Calculated properties

DFT (r2SCAN) gives fluorine substituting for oxygen in amorphous indium gallium oxide with In:Ga = 1:1 (oxygen position formerly bound to one gallium (1.83 Å) and two indium atoms (2.09, 2.10 Å)) (remark: a learned potential made the glass; not checked against measurements; one site in one model; one of its charges may have a lower form; in a larger cell the conduction band may take its electrons; the ion has left its site, so it's more like an interstitial near a neutral vacancy; includes a lasting rearrangement of the glass) a (1+/1-) CTL below the CBM of -1.03 eV. DFT (r2SCAN) predicts that one Cl atom replacing one O atom in a-Ga2O3 (on a threefold-coordinated O site with Ga neighbors at 1.81, 1.89 and 1.90 Å in the pristine host) (remark: a learned potential made the glass; not checked against measurements; one site in one model; one of its charges may have a lower form; the ion has left its site, so it's more like an interstitial near a neutral vacancy; includes a lasting rearrangement of the glass) has a (1+/1-) CTL below the CBM of -0.01 eV. HSE06 (relaxed in HSE06) gives fluorine substituting for oxygen in amorphous gallium zinc oxide with Ga:Zn = 1:2 (oxygen position formerly bound to one gallium (1.77 Å) and two zinc atoms (1.90, 1.96 Å)) (remark: a learned potential made the glass; not checked against measurements; one site in one model; the ion has left its site, so it's more like an interstitial near a neutral vacancy) a (1+/1-) CTL below the CBM of -0.41 eV. HISS predicts that low-density amorphous InGaZnO4 (4.75 g/cm³) with one O atom replaced by F (nearest neighbors of the original O atom: Ga (1.88 Å), In (2.10 Å), In (2.22 Å), Zn (2.47 Å)) (remark: a learned potential made the glass; not checked against measurements; one site in one model; may include the glass's own relaxation; includes a lasting rearrangement of the glass; a lower form of another sort isn't counted) has a (1+/1-) CTL below the CBM of 0.29 eV. HSE06 (relaxed in HSE06) predicts that nitrogen substituting for oxygen in amorphous gallium zinc oxide with Ga:Zn = 5:1 (average over sites) (remark: a learned potential made the glass; not checked against measurements, and a related check on crystals missed; the RPA puts such levels lower in energy) has a (1+/1-) CTL below the CBM of 1.58 eV.